LiAgC2 [P-6m2, #187] / MN15-L / electron effective mass m* 0.35 m_e
magnesium orthostannate (Mg2SnO4) [I-42d, #122] / PBEsol / electron effective mass m* 0.31 m_e
GeTiO3 [P4mm, #99] / r2SCAN (remark: doubtful) / electron effective mass m* 1.29 m_e
CIN [R3m, #160] / r2SCAN+D3(BJ) / electron effective mass m* 0.91 m_e